Calculated properties

With r²SCAN, we obtain for interstitial H near the interface of amorphous HfO2 on amorphous InGa3Zn2O8 (3.4 Å into the amorphous HfO2 from interface 2, bonded to 1 O at charge +1, bonded to 2 Hf at charge -1) (remark: one site in one model; one charge is only metastable; the same calculation in HSE06 missed its lab check) a transition level above valence band of amorphous InGa3Zn2O8 (+1/0) of 4.20 eV and a transition level above valence band of amorphous InGa3Zn2O8 (+1/-1) of 2.69 eV.